Simulation summary

Zr3GeO8 [I-42m], Li substituting for Ge, 1 in 4 / DFT-r2SCAN / theoretical maximum gap around the Fermi energy 3.814 eV / theoretical HOMO-LUMO gap 0.000 eV
Ga4AlP2Sb3 [R3m], Cd on the Ga site (site 3 of 4), 1 in 16 / DFT-HSE06 / theoretical maximum gap around the Fermi energy 0.406 eV / theoretical HOMO-LUMO gap 0.000 eV
ordered CdS0.25Se0.75 [Pmm2], Bi on the Cd site (next to 1 S and 3 Se), 1 in 16 / DFT-HSE06 / theoretical maximum gap around the Fermi energy 1.606 eV / theoretical HOMO-LUMO gap 0.000 eV
Na2SrSnCl6 [R3], neutral Sr-on-Na antisite (site 1 of 2), 30-atom cell / DFT-HSE06 / theoretical maximum gap around the Fermi energy 2.213 eV / theoretical HOMO-LUMO gap 1.800 eV / net μ_spin per cell 1 Bohr magnetons / maximum site-projected spin moment 0.397 Bohr magnetons
BaSnO3 [I4/mcm] / r²SCANh / theoretical maximum gap around the Fermi energy 2.508 eV / theoretical HOMO-LUMO gap 2.508 eV; vs experiment: BaSnO3 (perovskite, Pm-3m): band gap 3.1 eV
LiScPb2O6 [R3], neutral Li vacancy defect, 40-atom cell / DFT-PBEsol / theoretical maximum gap around the Fermi energy 1.051 eV / theoretical HOMO-LUMO gap 0.000 eV
MgSiO3 ilmenite, Ir on the Si site, 1 in 14 / DD-r²SCANH (remark: doubtful) / theoretical maximum gap around the Fermi energy 3.682 eV; vs experiment: undoped MgSiO3 (enstatite, Pbca): band gap 8.8 eV (300 K, normal-incidence specular reflectance)
8H-ZnS [P6_3mc], W on the Zn site (site 4 of 4), 1 in 24 / vdW-DF2 / theoretical maximum gap around the Fermi energy 1.483 eV / theoretical HOMO-LUMO gap 0.000 eV; vs experiment: undoped ZnS (8H, P63mc): band gap 3.83 eV
Mg6NiO8 [Fm-3m], neutral Mg self-interstitial, 30-atom cell / DFT-PBEsol / theoretical maximum gap around the Fermi energy 1.864 eV / theoretical HOMO-LUMO gap 0.142 eV
tetragonal HfO2, Co on the Hf site, 12.5% Co / DFT-HSE06 / theoretical maximum gap around the Fermi energy 2.637 eV / theoretical HOMO-LUMO gap 2.388 eV / net μ_spin per cell 5 Bohr magnetons / maximum site-projected spin moment 3.313 Bohr magnetons; vs experiment: undoped HfO2 (phase not stated): band gap 5.68 eV
Ga2SSe2 [Cm], neutral H interstitial defect, 30-atom cell / MS0 / theoretical maximum gap around the Fermi energy 1.091 eV / theoretical HOMO-LUMO gap 0.000 eV
thortveitite-type In2Ge2O7 [C2/m], Bi on the Ge site, 1 in 6 / DFT-HSE06 / theoretical maximum gap around the Fermi energy 1.380 eV / theoretical HOMO-LUMO gap 1.157 eV / net μ_spin per cell 1 Bohr magnetons / maximum site-projected spin moment 0.257 Bohr magnetons; vs experiment: undoped In2Ge2O7 (C2/m): band gap 4.43 eV
MgZn5SSe5 [Pm], neutral Se vacancy defect (site 3 of 5), 24-atom cell / sX-LDA / theoretical maximum gap around the Fermi energy 1.534 eV / theoretical HOMO-LUMO gap 1.534 eV
Ga8Te3Se5 [Pm], Cl substituting for Te (site 1 of 3), 1 in 6 / HSE06+D3(BJ) (remark: doubtful) / theoretical maximum gap around the Fermi energy 0.520 eV
H2Ti6O13 [C2/m], neutral O vacancy (site 4 of 7), 42-atom cell / DFT-r2SCAN / theoretical maximum gap around the Fermi energy 3.047 eV / theoretical HOMO-LUMO gap 0.313 eV
BeZnS2 [I-42d], Ga on the Zn site, 1 in 8 / DFT-HSE06 / theoretical maximum gap around the Fermi energy 2.677 eV / theoretical HOMO-LUMO gap 0.000 eV